Computed values

Formula	Space group	System	Functional	Remark	Result
wurtzite ZnO	P63mc	Pt on Zn's site, charge +1, spin 1/2, about Cs symmetry, nucleus: Zn with 4 O at 1.96 to 1.97 Å, 3.51 Å from the atom with the most spin, mean of 2 alike	DD-PBE0 on HSE06 geometries	-	⁶⁷Zn quadrupolar coupling constant CQ 3.51 MHz; net unpaired spin inside the atomic Voronoi polyhedron 0.005 electrons
a polycrystalline L12 Al3Sc interconnect line with a 1 nm nonconducting liner	-	trench twice as deep as wide, 295 K, diffuse walls, grains as long as the conductor is wide	PBEsol + a Boltzmann-Landauer line model	not checked against measurements; some of the line model's inputs missed their lab checks; the grain boundaries' resistance may depend on the cell	linear resistance (R per unit length) of the line in a 8 nm wide trench 5700 Ω/μm; linear resistance (R per unit length) of the line in a 10 nm wide trench 2650 Ω/μm; linear resistance (R per unit length) of the line in a 15 nm wide trench 723 Ω/μm; linear resistance (R per unit length) of the line in a 20 nm wide trench 305 Ω/μm; linear resistance (R per unit length) of the line in a 50 nm wide trench 24.9 Ω/μm; linear resistance (R per unit length) of the line in a 12 nm wide trench 1460 Ω/μm
Ta	Im-3m	Re on Ta's site at the top of the slip by 1/2[1-11] on (110)	RPBE on r²SCAN geometries	not checked against measurements	E_seg at the site nearest the fault plane, negative for binding 0.308 eV; minimum segregation energy among sites near the fault, negative if attractive 0.005 eV
complexed product pair [W(OSiH₂OSiH₂OH)F₅···HF] from the reaction of WF₆ with HOSiH₂OSiH₂OH in the gas phase	-	singlet; path: proton relay through the neighboring OH; second reactant: a molecular model of a pair of neighbouring silanols; surface modeled: silica	ωB97X-D3(BJ)	-	tungsten–oxygen distance for the bond that the reaction forms 1.81 Å; Mayer bond order for the tungsten–oxygen bond established in the course of the reaction 1.30; hydrogen–fluorine distance for the bond that the reaction forms 0.95 Å; Mayer bond order for the hydrogen–fluorine bond established in the course of the reaction 0.89; hydrogen–oxygen distance for the bond that the reaction forms 0.97 Å; Mayer bond order for the hydrogen–oxygen bond established in the course of the reaction 0.91
PO on Al/Ir-terminated IrAl(110)	-	-	r²SCAN+rVV10//rev-vdW-DF2	the same calculation in rev-vdW-DF2 missed its lab check	ΔEf (vs. H₂O(g), PH₃(g), H₂(g)) -1.75 eV
α-quartz O₂Si	P3₂21	P–O defect pair (P_Si–Oᵢ), 0 charge state, S = 1/2, symmetry close to C2	DD-PBE0 on HSE06 geometries	-	net spin magnetization summed over all O sites 1.03 electrons; net spin magnetization summed over all P sites -0.02 electrons; net spin magnetization summed over all Si sites 0.00 electrons
a-InGaO (In:Ga = 1:5)	-	O vacancy holding one H (charge 0; as H on metal; the missing O was bonded to 1 In and 2 Ga; nearest metals Ga at 1.8 Å, Ga at 2.0 Å, In at 2.1 Å, Ga at 3.6 Å and Ga at 3.6 Å)	LAK on r²SCAN geometries	not checked against measurements; a learned potential made the glass; it may ionize in a larger cell; this form is never the stable one in HSE06	rms EPR linewidth ΔB_rms (whole pattern, In, Ga and H hyperfine structure) 165.2 mT; standard deviation of the complete electron paramagnetic resonance line shape from hyperfine coupling to all indium, gallium and hydrogen nuclei but the single largest contributor 22.4 mT; normalized participation ratio of the spin density (~180-atom cell) 0.022
bixbyite In2O3	Ia-3	Mg on In's site, in its lowest form at each charge	r²SCAN	not checked against measurements	V_rel (q = -1, EF = VBM) -4.3 Å^3; relaxation volume at charge -1, Fermi level at the bottom of the conduction band -9.7 Å^3; ∂E^f/∂ε_biax, (001) plane, tensile ε > 0, q = -1, EF = VBM 45 meV/%; rate of change of the formation energy with uniaxial-stress tensile strain along [110], q = -1, Fermi energy at the valence band edge, lowest value over orientations 13 meV/%; max ∂E_form/∂ε for [110] uniaxial stress, tension positive, maximum taken over orientations, charge state q = -1, εF = VBM 17 meV/%
H at an interstitial site in amorphous In-Ga-Zn oxide (In:Ga:Zn = 2:1:2 at. ratio)	-	EF at the CBM, referenced to ½H₂	HSE	a learned potential made the glass; not checked against measurements	σ(E_f) at the most stable site across samples, q = +1 0.15 eV; standard deviation σ over samples of the formation energy E_f(q = -1) at each sample's most stable site, with q = -1 limited to hydride geometries 0.16 eV
CdTe	F-43m	Lomer edge dislocation, b = 1/2⟨110⟩, line direction ⟨110⟩, slip plane (001), lowest-energy core found, periodic dislocation dipole, core separation 23 Å	r²SCAN	not checked against measurements; the cell has little or no gap, so it may not be converged; microscopy shows another core structure; the crystal between the cell's cores is strongly sheared	shortest Cd-Te bond length at the Te core 2.72 Å; longest Cd–Te bond length in the Te dislocation core 3.03 Å; homonuclear Te-Te bond length, Te core 2.84 Å
gas-phase reaction YCl3(OH2) → YCl3 + H2O	-	-	a collision-limit estimate on r²SCAN-D4//PBE0-D3(BJ)	not checked against measurements	upper-limit estimate of log10(k∞ / s⁻¹) at T = 200 °C 3.7; upper-limit estimate of log10(k∞ / s⁻¹) at T = 300 °C 5.9; upper-limit estimate of log10(k∞ / s⁻¹) at T = 400 °C 7.4
β-N₄Si₃	-	As replacing Si (AsSi), total magnetic moment 0 μB for q = +1 and 1 μB for q = 0	HSE	one charge is never the lowest (negative U); such values missed their lab check	PL FWHM (0 K, hole capture, initial charge 0) 0.71 eV
bare Mo(110) versus amorphous Si₃N₄ with surface densities of 4.3 nm⁻² NH₂ and 4.3 nm⁻² NH	-	initial uptake of Mo(CO)6 after the inhibitor pyridine (100 Pa; a full layer wherever it stays), 10 Pa precursor partial pressure	transition-state theory on r²SCAN+rVV10 (no better than guessing on published processes)	this method missed its lab check on sticking probabilities; first steps on ideal surfaces, not a film's selectivity; one patch of a glass that a learned potential made; the slab has a lower form; this approach missed its lab check on selectivity; uptake on Mo(110) is rough	log10 of the uptake rate ratio of Mo(110) to Si₃N₄ at 150 °C -28.8; log10 of the uptake rate ratio of Mo(110) to Si₃N₄ at 250 °C -24.0; log10 of the uptake rate ratio of Mo(110) to Si₃N₄ at 350 °C -20.6
a-In–Ga–Zn–O with cation ratio In:Ga:Zn = 1:2:1	-	Zn atom (neighbours O at 1.87, 1.91 and 2.01 Å; nearest metal Ga at 3.11 Å; 2.41 Å from the defect) at an O vacancy (charge +1; the missing O was bonded to 1 In, 2 Ga and 1 Zn; nearest metals Ga at 1.8 Å, In at 2.4 Å, Ga at 2.4 Å, Zn at 2.4 Å and Ga at 3.5 Å)	HSE06 on r²SCAN geometries	a learned potential made the glass; this form is never the stable one in HSE06	integrated s spin density within the atom's PAW sphere 0.003 electrons; p contribution to the atom's net spin in its projector augmented-wave (PAW) sphere 0.006 electrons; atomic d spin population ρd within the PAW radius 0.005 electrons
otherwise hydrogen-terminated Ge(001) 2x1 surface	-	reaction SiH2Cl* → SiH* + HCl(g) (elimination from an adsorbed fragment; the group's Cl leaves with one of its own H atoms) at the two atoms of one dimer (Ge-SiH2Cl and Ge-H), 2.56 nm² surface cell	transition-state theory on ωB97M-V//r²SCAN+rVV10	not checked against measurements	decadic logarithm of the kinetic constant in 1/s from the starting configuration of the reaction path at 300 °C -14.1; decadic logarithm of the kinetic constant in 1/s from the starting configuration of the reaction path at 400 °C -9.9; decadic logarithm of the kinetic constant in 1/s from the starting configuration of the reaction path at 500 °C -6.9
aqueous cleavage of the Si-O bond of Si(OH)2-O in the ring Si(OH)2O(SiH2O)4 (a cluster model of SiO2) by HF with H3O⁺	-	associative mechanism, 3 additional explicit waters, preformed etchant complex at 1 mol/L	ωB97M-V/SMD//B3LYP-D4	this method missed its lab check	Gibbs free energy of association of the separated reactants into the reactant complex at 25 °C 23.3 kJ mol⁻¹; Gibbs energy of activation for TS1 measured from the separated reactants (Si-F formation and H transfer, 25 °C) 61.5 kJ mol⁻¹; ΔG(INT1, adduct) at 25 °C relative to separated reactants 41.4 kJ mol⁻¹; Gibbs free energy of the second transition state (H transfer) relative to the separated reactants at 25 °C 45.7 kJ mol⁻¹; relative free energy at 25 °C of the adduct formed as the second intermediate, with the sum of the isolated reactants set to zero 19.8 kJ mol⁻¹; ΔG(TS3, 2 H transfers) vs. separated reactants at 25 °C 36.8 kJ mol⁻¹
4H-SiC(0001), with one OH on each top Si atom	-	C atom (in C8H25HfN4; bonded to 3 H and N; one of 8 alike) of reacted Hf(NMe2)4 (turned into C8H25HfN4 (with H from the slab, on O)), coverage 1.02 per nm²	r²SCAN ΔSCF on r²SCAN+rVV10 geometries	not checked against measurements; an idealized termination; other products may be lower	C 1s binding energy minus that of C bonded to 3 H and one N in Hf(NMe2)4 gas -0.48 eV; initial-state C 1s CLS vs C bonded to 3 H and N in Hf(NMe2)4(g) 0.65 eV; C 1s final-state shift referenced to C bonded to 3 H and N in gaseous TDMAHf -1.13 eV
the gas-phase dissociative ionization e⁻ + Mo(CO)5(PMe3) → Mo(CO)4(PMe3)⁺ + CO + 2 e⁻	-	-	r²SCAN-D4//ωB97X-D3(BJ)	not checked against measurements	thermochemical reaction threshold ΔE(0 K) 9.22 eV
a shorted capacitor of tetragonal (P4mm) PbTiO3 (001) between SrO-ended SrRuO3(001) electrodes	-	17 cation planes thick, ending in TiO2, cubic perovskite SrRuO3 strained to fit the film, abrupt single-domain model, with Hf in place of all the outermost cations at its top interface, polarized away from the top interface	TASK on r²SCAN+rVV10 geometries	not checked against measurements; sensitive to spin; carriers spilled into the film in r2SCAN+rVV10, so barriers and fields reflect a pinned band edge, not the interface; sensitive to spin in the reference capacitor; carriers spilled into the film in r2SCAN+rVV10, so barriers and fields reflect a pinned band edge, not the interface in the reference capacitor	top-interface CBO shift from the stoichiometric-interface value -0.47 eV
diamond cubic Si	-	Se–H defect pair (Se_Si–Hᵢ), charge 0, C3v symmetry, local vibrational mode: the highest of 2, mainly a stretch of Si-H	PBEsol at r²SCAN's lattice	-	harmonic mode frequency ω (64-site supercell, Brillouin zone sampled at one point) 1764 cm-1
amorphous HfO₂ with 6.7×10¹⁴ OH/cm²	-	tetrakis(dimethylamido)hafnium adsorbed on a full inhibitor layer of ethanol (bound by EtOH + OH* → C2H5O* + H2O; 5.9 per nm²), 1.19 nm² supercell	optB88-vdW//r²SCAN+rVV10	not checked against measurements; one patch of a glass that a learned potential made	non-dissociative adsorption energy (negative if bound) -1.09 eV
rock-salt NZr	-	Mo replacing Zr (MoZr)	RPBE	not checked against measurements	defect relaxation volume -3.9 Å^3; biaxial strain coefficient of the formation energy, (001) plane, tensile strain positive 91 meV/%; ∂E_form/∂ε for [100] uniaxial loading with free lateral relaxation, tensile strain positive 37 meV/%
clean Ru(0001)	-	tricarbonyl(trimethylenemethane)ruthenium adsorbed on a full inhibitor layer of 1-hexyne (bound by BuCCH → C6H9* + ½ H2; 6.3 per nm²), 10 Pa gas pressure, 1.57 nm² cell	transition-state theory on rev-vdW-DF2//r²SCAN+rVV10	not checked against measurements; with estimated vibrations	common logarithm of the fraction of sites occupied by the intact molecule at equilibrium at 250 °C, disregarding reactions -11.5
gas-phase reaction InCl2(NHtBu) → InCl2 + NHtBu	-	-	CCSD(T)//PBE0-D3(BJ)	not checked against measurements	bond dissociation enthalpy, ΔH_298 272.3 kJ mol⁻¹
a free-standing (010) film of 6 cation layers cut from monoclinic (P21/c) Hf0.5Zr0.5O2	-	Hf and Zr in alternate planes, at +3% biaxial strain, bare	r²SCAN+rVV10	not checked against measurements	ECoN in cation layer 1 (numbered from the side with the higher vacuum level) 5.1; ECoN in cation layer 2 (numbered from the side with the higher vacuum level) 6.2; ECoN in cation layer 3 (numbered from the side with the higher vacuum level) 6.4; ECoN in cation layer 4 (numbered from the side with the higher vacuum level) 6.4; ECoN in cation layer 5 (numbered from the side with the higher vacuum level) 6.2; ECoN in cation layer 6 (numbered from the side with the higher vacuum level) 5.2
gas-phase ion-pair formation e⁻ + SbH2(OEt) → SbH(OEt)⁺ + H⁻ + e⁻	-	-	B2GP-PLYP-D3(BJ)//ωB97X-D3(BJ)	not checked against measurements	thermochemical reaction threshold ΔE(0 K) 9.67 eV
Al₃Ir	P6₃/mmc	randomly placed Ir atoms on Al sites, c = 6.2/100 per lattice site, or 8% relative to Al sites only	LDA on PBEsol geometries	the perfect host distorts too; many defects may have changed form on relaxing	N(EF) 0.25 states/(eV atom)
bare Cu(111)	-	ordered monolayer of the thiol C11H25NS (R-SH → RS* + ½ H2, R = 11-aminoundecyl), 4.55 molecules per nm², 1 per cell	optB88-vdW on rev-vdW-DF2 geometries	not checked against measurements; without the metal adatoms that real thiolates bind	monolayer formation energy per molecule from the uncoated substrate and the vapor (negative values favorable) -2.47 eV
near-interface hydrogen interstitial in Al₂O₃/4H-SiC(0001)	-	3.7 Å into the amorphous Al2O3 from interface 1, the Si face, (0001), of 4H-SiC against Al2O3, bonded to 1 O at charge +1, bonded to 2 Al at charge -1	HSE	one site in one model; one charge is only metastable; its depth differs with its charge; this method missed its lab check; includes rebonding	ΔQ (+1/0) 4.6 amu^½ Å
V_O near the interface of m-ZrO₂ (001) over amorphous SiO₂	-	depth 1.5 Å into m-ZrO₂ measured from interface 1, 3 Zr neighbours	r²SCAN	one site in one model; one charge is only metastable; the same calculation in HSE06 missed its lab check	E(0/-1) − Ev, m-ZrO₂ 4.17 eV; E(-1/-2) − Ev, m-ZrO₂ 4.67 eV
amorphous TiO₂ with 4.1×10¹⁴ OH/cm²	-	reaction MoOCl4 → MoOCl3* + Cl*, 10 Pa gas pressure, 1.46 nm² cell	transition-state theory on optB88-vdW//r²SCAN+rVV10	r2SCAN+rVV10 missed its lab check on sticking probabilities; a lower path may exist; one patch of a glass that a learned potential made; the product can fall back, so it assumes a further step that takes 1 s	log10 of the net rate per site in s⁻¹ at 150 °C, ignoring competing reactions 3.0; log10 of the net rate per site in s⁻¹ at 250 °C, ignoring competing reactions -0.3; log10 of the net rate per site in s⁻¹ at 350 °C, ignoring competing reactions -2.6; log10 of the net rate per site in s⁻¹ at 450 °C, ignoring competing reactions -4.2
CH₃CCH₂ adsorbed on the Al-terminated θ-CuAl₂(001) surface	-	-	rev-vdW-DF2	this method missed its lab check	formation energy referenced to gas-phase CH₄ and H₂ 1.97 eV